Ba2BiI in R-3m by evGW0@r2SCAN => calculated smallest direct gap 1.916 eV
monoclinic ordered K0.5Rb0.5TlO in Cm, no. 8 by EV93 => calculated band gap 1.54 eV
monoclinic NiV in P2_1/m, no. 11 by HSE06 (remark: without LO-TO splitting) => highest zone-center phonon 309 cm⁻¹
tetragonal Sc3Cu3SiSe8 in P-4, no. 81 by PBEsol (remark: doubtful) => hole mass (harmonic mean over directions) 2.324 m_e
monoclinic YScLi2Se4 in P2/m, no. 10 by r2SCAN => lowest optical phonon at the zone centre (negative if imaginary) 78.33 cm⁻¹, mean electronic relative permittivity 6.539, long-wavelength refractive index (mean over directions) 2.557
triclinic ordered HfS0.5Se1.5 in P-1, no. 2 by r2SCAN+rVV10 (remark: without LO-TO splitting) => highest zone-center phonon 301 cm⁻¹
N in Cmcm by rev-vdW-DF2 (remark: doubtful: two programs disagree under rev-vdW-DF2) => volume 21.3 Å³ per atom
Ba2Sr3CaO6 in C2/m by HSE06 (remark: doubtful: it includes the strain energy of another functional's geometry) => energy of mixing from SrCaO2 and BaSrO2 in the P4/mmm structure 3.048 meV/atom